DFT results

formula & symmetry & theory & remark & enthalpy of formation [eV atom⁻¹] \\
\hline
tetragonal MgRb$_{2}$SiS$_{4}$ & I$\bar{4}$2m & PET-OMAD-S (machine-learned potential) & - & -1.18 \\
monoclinic Ag$_{2}$K$_{6}$IBr$_{3}$ & C2 & r²SCAN+D4 & - & -1.26 \\
rhombohedral GeSi$_{7}$C$_{2}$ & R3m & AM05 & doubtful: it includes the strain energy of another functional's geometry & 0.34 \\
cubic Na$_{4}$Br$_{3}$Cl & Pm$\bar{3}$m & r2SCAN & - & -1.95 \\
GaAl2B2Sb5 & R3m & PBEsol & - & 0.24 \\
K3TeH & Pm-3m & PBEsol & - & -0.70 \\
Sc4InAl & P-6m2 & PET-MAD-S 1.6 (machine-learned potential) & - & -0.42 \\
La2Cr2O3Te2 & I4/mmm & r2SCAN & not the ground state & -2.24 \\
W2Co3Al & Cmmm & OFR2 & doubtful: it includes the strain energy of another functional's geometry & -0.08 \\
triclinic Cd$_{5}$ZnS$_{4}$Te$_{2}$ & P1 & r²SCAN+SOC & - & -0.72 \\
tetragonal V$_{3}$HfP$_{2}$ & I4mm & PBEsol & - & -0.91 \\
cubic Mg$_{4}$TeS$_{3}$ & P$\bar{4}$3m & AM05 & - & -1.15 \\